| Formula | Case | Theory | Remark | Result |
|---|---|---|---|---|
| free-standing (101) slab of tetragonal (P42/nmc) HfO2 with 2 cation layers | hkl relative to a 3.6 Å × 3.6 Å × 5.2 Å cell, unpassivated | one-shot HSE06 on r2SCAN+rVV10 orbitals and geometries | not checked against measurements; the k-mesh can miss a band edge | electron affinity from the bulk CBM, averaged over both surfaces 2.09 eV |
| free-standing (101) slab of tetragonal (P42/nmc) Hf0.5Zr0.5O2 with 5 cation layers | Miller indices referred to a 3.6 × 3.6 × 5.2 Å cell, alternating Hf and Zr planes, 4 H2O adsorbed per 45 Å² cell on each surface | one-shot HSE06 on r2SCAN+rVV10 orbitals and geometries | not checked against measurements; it may have no barrier to the lower form; sensitive to the arrangement of H; only metastable; the k-mesh can miss a band edge | electron affinity from the bulk band edge for the surface with the higher vacuum level 0.47 eV; electron affinity measured from the bulk E_C to the lower of the two surface vacuum levels 0.44 eV |
| a free-standing (010) film of 6 cation layers cut from polar orthorhombic (Pca21) ZrO2 | polar axis c, in-plane lattice relaxed, with areas as cut, bare | one-shot HSE06 on r2SCAN+rVV10 orbitals and geometries | not checked against measurements; the k-mesh can miss a band edge | electron affinity from the bulk CBM, averaged over both surfaces 2.90 eV |
| free-standing brookite TiO2(010) slab with 7 cation layers | hkl relative to a 9.2 Å × 5.4 Å × 5.1 Å cell, unpassivated | one-shot HSE06 on r2SCAN+rVV10 orbitals and geometries | not checked against measurements; one-shot gaps come out too wide in this compound; the k-mesh can miss a band edge | electron affinity from the bulk CBM, averaged over both surfaces 3.91 eV |
| unsupported (01-12) slab of corundum-type α-Al2O3 (space group R-3c) containing 8 cation layers | Miller indices refer to a 4.8 × 4.8 × 13.0 Å cell, 1 O per 24 Å² cell on each surface replaced by 2 F each | r2SCAN+rVV10 | not checked against measurements; the k-mesh can miss a band edge | electron affinity from the bulk CBM, averaged over both surfaces 2.74 eV |